DFT results

Compound  System  Theory  Remark  Result
oxygen vacancy near the HfO2/GaAs(110) interface  0.8 Å into the amorphous HfO2 from interface 1, the upper (110) face of GaAs against HfO2, at a site bonded to 1 Ga + 2 Hf  HISS  one site in one model; the glass itself may hold the carrier; not converged with the cell's size; the same calculation in HSE06 missed its lab check  transition level above valence band of GaAs (0/-2) 1.33 eV
H-decorated O vacancy near the Al2O3 interface on the As-terminated GaAs(001) surface  1.8 Å deep in a-Al2O3 from interface 1 (top As-terminated (001) surface of GaAs)  HISS  one site in one model; one charge is only metastable; its depth differs with its charge; the same calculation in HSE06 missed its lab check  transition level above valence band of GaAs (0/-1) -0.07 eV